With r2SCAN+U, we obtain for CuMn7(PO4)12 (P1, triclinic) an enthalpy of formation of -1.99 eV atom⁻¹.

Calculations on the francium potassium chloride Fr4KCl5 (Immm, orthorhombic) with r2SCAN+rVV10 yield an enthalpy of formation of -2.21 eV atom⁻¹.

With r²SCAN, we obtain for the Y-Ag-Al compound YAg2Al5 (Immm, orthorhombic) an enthalpy of formation of -0.21 eV atom⁻¹.

Calculations on the hafnium nickel silicide Hf2NiSi (P21/m, monoclinic) with r²SCAN yield an enthalpy of formation of -0.71 eV atom⁻¹.

Calculations on LaHf2Ir2 (I4/mmm) with r²SCAN yield an enthalpy of formation of -0.90 eV atom⁻¹.

Calculations on Cs3Nd2SmS6 (C2/m) with r2SCAN+rVV10 yield an enthalpy of formation of -2.14 eV atom⁻¹.

With r²SCAN, we obtain for the strontium zinc germanide Sr3ZnGe3 (C2/m, monoclinic) an enthalpy of formation of -0.63 eV atom⁻¹.

Calculations on the Sr-Au-Sn compound Sr5Au4Sn (P4/mmm, tetragonal) with r²SCAN yield an enthalpy of formation of -0.75 eV atom⁻¹.

With r²SCAN, we obtain for Mg13Au2 (P-1) an enthalpy of formation of -0.18 eV atom⁻¹.

Calculations on La6PdSb2 (P-62m) with r2SCAN+rVV10 yield an enthalpy of formation of -0.88 eV atom⁻¹.

Calculations on Ga6(BO3)5F3 (P63/m, hexagonal) with r²SCAN yield an enthalpy of formation of -2.44 eV atom⁻¹.

With r²SCAN, we obtain for Ti4GaC2Se (P-6m2, hexagonal) an enthalpy of formation of -1.01 eV atom⁻¹.